First-principles data

- B20 osmium monosilicide, (001) face, d_slab = 9.6 Å: DFT (PBEsol) (remark: doubtful: it includes the strain energy of another functional's geometry) surface formation energy 2.99 J/m2
- tetragonal RuNiSi4 (P4/mmm), (101) face, d_slab = 9.6 Å: r2SCAN meta-GGA (remark: doubtful: it includes the strain energy of another functional's geometry) surface formation energy 1.30 J/m2
- ilmenite-type cadmium metastannate, (0001) face, d_slab = 20.0 Å: vdW-DF-cx (remark: doubtful: it includes the strain energy of another functional's geometry) surface formation energy 0.92 J/m2
- rhombohedral Ti3O2 (R-3c), (10-11) face, d_slab = 8.4 Å: MACE-MPA-0 (machine-learned potential) surface formation energy 1.71 J/m2
- orthorhombic WTiO4 (Cmmm), (100) face, d_slab = 6.7 Å: DFT (PBE) surface formation energy 0.63 J/m2
- monoclinic silver(I) carbonate, (001) face, d_slab = 4.9 Å: DFT (PBEsol) surface formation energy 0.40 J/m2
- trigonal Fe2PtNi9 (P-3m1), (0001) face, d_slab = 18.6 Å: DFT (PBE) surface formation energy 2.12 J/m2
- HfPtSi (Pnma), (010) surface, 5.8 Å film: DFT-LDA (remark: doubtful: it includes the strain energy of another functional's geometry) surface formation energy 2.65 J/m2
- L12 MnPt3 (Pm-3m), (111) surface, 6.7 Å film: DFT (PBEsol) surface formation energy 2.04 J/m2
- rhombohedral ordered In0.8Al0.2P0.6As0.4 (R3m), (11-20) face, d_slab = 8.4 Å: PET-OMAD-S+D3(BJ) (machine-learned potential) surface formation energy 0.91 J/m2
- rhombohedral GeSiCSn (R3m), (11-20) face, d_slab = 11.2 Å: DFT (PBE) (remark: doubtful: it includes the strain energy of another functional's geometry) surface formation energy 1.01 J/m2
- rock-salt zinc(II) oxide (Fm-3m), (110) face, d_slab = 9.2 Å: PW91 (remark: doubtful: it includes the strain energy of another functional's geometry) surface formation energy 1.38 J/m2